Computed values

formula, system, method, remark, result
gas-phase reaction ZnH(OiPr) → Zn(OiPr) + H, -, r2SCAN-D4//PBE0-D3(BJ), -, bond dissociation enthalpy at 298 K 330.7 kJ/mol
gas-phase reaction AsMe2Ph → AsMe2 + Ph, -, CCSD(T)//PBE0-D3(BJ), not checked against measurements, bond dissociation enthalpy at 298 K 318.1 kJ/mol
gas-phase reaction BMe2(CF3) → BMe2 + CF3, -, r2SCAN-D4//PBE0-D3(BJ), not checked against measurements, bond dissociation enthalpy at 298 K 407.5 kJ/mol
gas-phase reaction Co(mmp)2 → Co(mmp) + mmp, mmp: 1-methoxy-2-methyl-2-propoxo, ωB97M-V//PBE0-D3(BJ), not checked against measurements; a ground state's spin is unsure; spin-contaminated, bond dissociation enthalpy at 298 K 449.5 kJ/mol; Gibbs energy of reaction at 298 K and 1 bar 386 kJ/mol; Gibbs energy of reaction at 500 K and 1 bar 341 kJ/mol; Gibbs energy of reaction at 700 K and 1 bar 296 kJ/mol